Task: estimate the PBEsol result for a neutral Te-on-Ti antisite in triclinic CuTe3TiTl [P-1, #2] (36-atom cell, from the pure elements).
Answer: formation energy 2.92 eV

Q: What does HSE06 give for the neutral Hf vacancy (site 2 of 3) in a sheet of ordered Hf0.75Ti0.25S1.25Se0.75 (36-atom cell, from the pure elements) (remark: doubtful: it includes the strain energy of another functional's geometry)?
A: The formation energy is 7.84 eV.

Task: estimate the rVV10 result for the neutral N vacancy (site 3 of 5) in trigonal AsIn6N5 [P3m1, #156] (36-atom cell, from the pure elements) (remark: doubtful: it includes the strain energy of another functional's geometry).
Answer: formation energy 1.36 eV

Q: What does MACE-MPA-0 (machine-learned potential) give for a neutral Ni vacancy in Sc4PdNi2Ag [R-3m] (32-atom cell, from the pure elements)?
A: The formation energy is 1.36 eV.

Q: What does PET-OMat-S (machine-learned potential) give for the neutral H interstitial in orthorhombic BPt2 [Fddd, #70] (24-atom cell, B-rich)?
A: The formation energy is 0.63 eV.

Task: estimate the HSE06 result for the neutral Ga vacancy (site 1 of 3) in monoclinic ordered In0.5Ga0.375Al0.125As [Pm, #6] (32-atom cell, from the pure elements) (remark: doubtful: it includes the strain energy of another functional's geometry).
Answer: formation energy 4.19 eV

Task: estimate the r2SCAN result for a neutral Si-on-Pd antisite in rhombohedral AsBa2Pd6Si [R-3m, #166] (30-atom cell, from the pure elements).
Answer: formation energy 0.98 eV

Task: estimate the r2SCAN result for the neutral C vacancy (site 4 of 4) in tetragonal C6HfTa5 [P4/mmm, #123] (48-atom cell, from the pure elements).
Answer: formation energy 0.82 eV